crystal  method  remark  result
reaction MoCp(CO)2(NO)* → Mo(CO)2(NO)* + (Cp)* on Mo(321)  harmonic transition-state theory on rev-vdW-DF2  this method missed its lab check on barriers; it probably has a faster way to split; only an estimate, as no saddle converged; further bonds break past the saddle  log10(k_1/s⁻¹), forward step, T = 200 °C 1.5; log10(k_1/s⁻¹), forward step, T = 300 °C 3.9; log10(k_1/s⁻¹), forward step, T = 400 °C 5.5; log10 of the reverse reaction rate per site in s⁻¹ at unit coverages and 300 °C -3.9; reactive sticking coefficient at 300 °C (log10) 0.0
the reaction CH2C(O)CCHCHC* + O* → CHC(O)CCHCHC* + OH* on Rh(211)  harmonic transition-state theory on optB88-vdW//rev-vdW-DF2  the same calculation in rev-vdW-DF2 missed its lab check on barriers  log10 of the forward reaction rate per site in s⁻¹ at unit coverages and 200 °C -0.5; log10 of the forward reaction rate per site in s⁻¹ at unit coverages and 300 °C 1.9; log10 of the forward reaction rate per site in s⁻¹ at unit coverages and 400 °C 3.5; log10 of the reverse reaction rate per site in s⁻¹ at unit coverages and 300 °C 1.5
conversion of adsorbed CH3C(O)O and adsorbed oxygen into adsorbed CH2C(O)O and adsorbed OH on Ru(0001)  harmonic transition-state theory on RPBE//rev-vdW-DF2  the barrier may be too low, as DFT didn't follow the whole path  log10 of the forward reaction rate per site in s⁻¹ at unit coverages and 200 °C -8.3; log10 of the forward reaction rate per site in s⁻¹ at unit coverages and 300 °C -4.7; log10 of the forward reaction rate per site in s⁻¹ at unit coverages and 400 °C -2.1; log10 of the reverse reaction rate per site in s⁻¹ at unit coverages and 300 °C 5.9
loss of one F atom from adsorbed SiFI to the surface, forming SiI* and F*, on Si-terminated TaSi2(10-12)  harmonic transition-state theory on rev-vdW-DF2  this method missed its lab check on barriers; the surface itself rearranges  log10(k_1/s⁻¹), forward step, T = 200 °C 9.2; log10(k_1/s⁻¹), forward step, T = 300 °C 9.7; log10(k_1/s⁻¹), forward step, T = 400 °C 10.1; log10 of the reverse reaction rate per site in s⁻¹ at unit coverages and 300 °C 6.8
the reaction CH2C(CH)CH2* → CH2C(C)CH2* + H* on Al-terminated RuAl(100)  harmonic transition-state theory on optB88-vdW//rev-vdW-DF2  the same calculation in rev-vdW-DF2 missed its lab check on barriers; the barrier may be too low, as DFT didn't follow the whole path  log10(k_1/s⁻¹), forward step, T = 200 °C -0.3; log10(k_1/s⁻¹), forward step, T = 300 °C 2.0; log10(k_1/s⁻¹), forward step, T = 400 °C 3.6; log10 of the reverse reaction rate per site in s⁻¹ at unit coverages and 300 °C 5.2
dissociation of adsorbed CH3N into CH2N* and H* on Si-terminated t-MoSi2(112) (tetragonal)  harmonic transition-state theory on RPBE//rev-vdW-DF2  the surface itself rearranges; the barrier may be too low, as DFT didn't follow the whole path  log10(k_1/s⁻¹), forward step, T = 200 °C -1.2; log10(k_1/s⁻¹), forward step, T = 300 °C 1.3; log10(k_1/s⁻¹), forward step, T = 400 °C 3.0; log10 of the reverse reaction rate per site in s⁻¹ at unit coverages and 300 °C 2.5
decomposition of surface-bound CFO to surface-bound CF and oxygen adatom on Ir(211)  harmonic transition-state theory on optB88-vdW//rev-vdW-DF2  the same calculation in rev-vdW-DF2 missed its lab check on barriers  log10(k_1/s⁻¹), forward step, T = 200 °C -4.8; log10(k_1/s⁻¹), forward step, T = 300 °C -1.8; log10(k_1/s⁻¹), forward step, T = 400 °C 0.3; log10 of the reverse reaction rate per site in s⁻¹ at unit coverages and 300 °C -2.0
CH3CH(CH3)C(CH3)CH3* → CH3C(CH3)C(CH3)CH3* + H* on Ru/Si-terminated RuSi(110) with the CsCl structure  harmonic transition-state theory on rev-vdW-DF2  this method missed its lab check on barriers  log10(k_1/s⁻¹), forward step, T = 200 °C 12.5; log10(k_1/s⁻¹), forward step, T = 300 °C 12.8; log10(k_1/s⁻¹), forward step, T = 400 °C 13.1; log10 of the reverse reaction rate per site in s⁻¹ at unit coverages and 300 °C 11.8
AlBrI2(ads) → AlBrI(ads) + I(ads) on Al-terminated γ-TiAl(110)  harmonic transition-state theory on rev-vdW-DF2  this method missed its lab check on barriers; the saddle is mainly another motion than the bond's breaking  log10(k_1/s⁻¹), forward step, T = 200 °C 12.0; log10(k_1/s⁻¹), forward step, T = 300 °C 12.0; log10(k_1/s⁻¹), forward step, T = 400 °C 12.0; log10 of the reverse reaction rate per site in s⁻¹ at unit coverages and 300 °C 11.5; reactive sticking coefficient at 300 °C (log10) 0.0
reaction Ti(N(CH3)2)3* → Ti(N(CH3)2)2* + N(CH3)2* on Si-terminated C54-TiSi2(111)  harmonic transition-state theory on r2SCAN+rVV10//rev-vdW-DF2  the same calculation in rev-vdW-DF2 missed its lab check on barriers; no saddle, as the path falls straight to the products  log10(k_1/s⁻¹), forward step, T = 200 °C 8.6; log10(k_1/s⁻¹), forward step, T = 300 °C 9.3; log10(k_1/s⁻¹), forward step, T = 400 °C 9.8; log10 of the reverse reaction rate per site in s⁻¹ at unit coverages and 300 °C 6.9
surface reaction RhI3* → RhI2* + I* on the Si-terminated MnP-type RhSi(011) surface (axes b < a < c)  harmonic transition-state theory on rev-vdW-DF2  this method missed its lab check on barriers  log10(k_1/s⁻¹), forward step, T = 200 °C 10.8; log10(k_1/s⁻¹), forward step, T = 300 °C 11.1; log10(k_1/s⁻¹), forward step, T = 400 °C 11.3; log10 of the reverse reaction rate per site in s⁻¹ at unit coverages and 300 °C 7.1; reactive sticking coefficient at 300 °C (log10) 0.0
reaction AlH(N(CH3)3)* → Al(N(CH3)3)* + H* on Al-terminated Al3Ta(110)  harmonic transition-state theory on optB88-vdW//rev-vdW-DF2  the same calculation in rev-vdW-DF2 missed its lab check on barriers; the saddle has no imaginary mode on a rigid slab  log10(k_1/s⁻¹), forward step, T = 200 °C 8.2; log10(k_1/s⁻¹), forward step, T = 300 °C 9.0; log10(k_1/s⁻¹), forward step, T = 400 °C 9.6; log10 of the reverse reaction rate per site in s⁻¹ at unit coverages and 300 °C 12.0
loss of one H atom from adsorbed SiH2CH3 to the surface, forming SiHCH3* and H*, on Si-terminated Mo5Si3(110)  harmonic transition-state theory on rev-vdW-DF2  this method missed its lab check on barriers; the barrier may be too low, as DFT didn't follow the whole path  log10(k_1/s⁻¹), forward step, T = 200 °C 6.7; log10(k_1/s⁻¹), forward step, T = 300 °C 7.8; log10(k_1/s⁻¹), forward step, T = 400 °C 8.6; log10 of the reverse reaction rate per site in s⁻¹ at unit coverages and 300 °C 7.1
dissociation of adsorbed SiBrCl2 into SiBrCl* and Cl* on Si-terminated t-WSi2(112) (tetragonal)  harmonic transition-state theory on RPBE//rev-vdW-DF2  -  log10(k_1/s⁻¹), forward step, T = 200 °C 6.7; log10(k_1/s⁻¹), forward step, T = 300 °C 7.7; log10(k_1/s⁻¹), forward step, T = 400 °C 8.4; log10 of the reverse reaction rate per site in s⁻¹ at unit coverages and 300 °C 5.6
ZnCl* + H* → Zn* + HCl* on the W(110) surface  harmonic transition-state theory on RPBE//rev-vdW-DF2  no saddle was found on the path  log10 of the forward reaction rate per site in s⁻¹ at unit coverages and 200 °C -4.7; log10 of the forward reaction rate per site in s⁻¹ at unit coverages and 300 °C -1.3; log10 of the forward reaction rate per site in s⁻¹ at unit coverages and 400 °C 1.2; log10 of the reverse reaction rate per site in s⁻¹ at unit coverages and 300 °C 13.1
reaction cyclo[CCCHCHCH]* → CCHCHCHC* on Al/Ni-terminated NiAl(110)  harmonic transition-state theory on optB88-vdW//rev-vdW-DF2  the same calculation in rev-vdW-DF2 missed its lab check on barriers  log10(k_1/s⁻¹), forward step, T = 200 °C 6.0; log10(k_1/s⁻¹), forward step, T = 300 °C 7.3; log10(k_1/s⁻¹), forward step, T = 400 °C 8.1; log10 of the reverse rate constant in s⁻¹ at 300 °C 6.5
the reaction MoOCl4* → MoCl4* + O* on Mo/N-terminated β-Mo2N(001)  harmonic transition-state theory on rev-vdW-DF2  this method missed its lab check on barriers; it probably has a faster way to split  log10(k_1/s⁻¹), forward step, T = 200 °C -2.3; log10(k_1/s⁻¹), forward step, T = 300 °C 0.4; log10(k_1/s⁻¹), forward step, T = 400 °C 2.3; log10 of the reverse reaction rate per site in s⁻¹ at unit coverages and 300 °C -1.5; reactive sticking coefficient at 300 °C (log10) 0.0
reaction Ta(Cp)* → Ta* + (Cp)* on N-terminated ε-TaN(10-11)  harmonic transition-state theory on rev-vdW-DF2  this method missed its lab check on barriers; the saddle has no imaginary mode on a rigid slab  log10(k_1/s⁻¹), forward step, T = 200 °C -19.3; log10(k_1/s⁻¹), forward step, T = 300 °C -13.8; log10(k_1/s⁻¹), forward step, T = 400 °C -10.0; log10 of the reverse reaction rate per site in s⁻¹ at unit coverages and 300 °C -1.9
cyclo[C(CH3)(SiH2)CHCHCHCH]* → cyclo[C(CH3)(SiH)CHCHCHCH]* + H* on Si-terminated PtSi(011) (b < a < c)  harmonic transition-state theory on rev-vdW-DF2  this method missed its lab check on barriers; the saddle has no imaginary mode on a rigid slab  log10(k_1/s⁻¹), forward step, T = 200 °C 5.4; log10(k_1/s⁻¹), forward step, T = 300 °C 6.7; log10(k_1/s⁻¹), forward step, T = 400 °C 7.6; log10 of the reverse reaction rate per site in s⁻¹ at unit coverages and 300 °C 5.1